Computed values

Calculations on C7H6BFO2 in P-1, no. 2 with r2SCAN+rVV10 yield a Pugh's ratio B/G of 2.01, a vl of 3.58 km/s, a vt of 1.96 km/s, an average sound velocity of 2.19 km/s, a Debye temperature of 309 K and a minimum lattice contribution to the thermal conductivity of 0.94 W/m·K.
With r²SCAN, we obtain for SnPd8Mn2 in C2/m, no. 12 (remark: metallic, and in good metals electrons carry most of the heat) a Pugh's ratio B/G of 3.03, a vl of 4.65 km/s, a vt of 2.23 km/s, an average sound velocity of 2.50 km/s, a Debye temperature of 300 K and a minimum lattice contribution to the thermal conductivity of 0.82 W/m·K.